DFT results

RbClF (space group I4/mmm) by DFT-HSE06 → theoretical band gap 4.87 eV